With rev-vdW-DF2, we obtain for the (0 0 1) surface plane of ordered In$_{0.5}$Ga$_{0.5}$AlO$_3$ (space group C2/c) (10.4 Å thick layer) an ionization potential (IP) of 7.09 eV.

With DFT-r2SCAN, we obtain for a Fe-on-Ge substitution in tetragonal MoGe$_2$ (substituted fraction x = 1/18) a D(E) averaged from about 0.4 eV below to about 0.4 eV above E$_F$ of 0.283 states/eV per atom, a spin polarization P close to the Fermi level of 2.48 %, a net spin magnetization integrated over the cell of 4.626 Bohr magnetons and a max. atomic spin moment m$_s$ of 3.352 Bohr magnetons.

With HISS, we obtain for the (0 1 0) surface plane of AgNi$_2$GaF$_8$ (space group Cmmm) (10.1 Å thick layer) an ionization potential (IP) of 7.99 eV.

Calculations on a Si-on-Al substitution (next to 6 Al and 4 Ni) in CaNi$_5$Al$_7$ (space group C2) (substituted fraction x = 1/14) with optPBE-vdW (remark: doubtful: it includes the strain energy of another functional's geometry) yield an energy of substitution of 0.13 eV.

With DFT-PBEsol, we obtain for an Ag-on-Pb substitution (8-fold site) in orthorhombic PbZrO$_3$ (substituted fraction x = 1/8) an energy of substitution of 3.18 eV.

Calculations on the (100) Ru$_{2}$CeP$_{2}$ surface (space group I4/mmm, #139) (6.0 Å slab) with DFT-PBEsol (remark: doubtful: the cell's symmetry or starting geometry may have kept it from a lower structure) yield a work function φ of 4.12 eV.

Calculations on a Ga-on-Zn substitution in chalcopyrite ZnSnAs$_2$ (substituted fraction x = 1/8) with DFT-HSE06 (remark: doubtful: it includes the strain energy of another functional's geometry) yield an energy of substitution of 0.75 eV.

With DFT (LDA), we obtain for a film, in (10$\bar{1}$0) orientation, of GaF$_3$ (thickness of about 7 Å, with substitution of the outermost F by H) an ionization potential (IP) of 8.21 eV.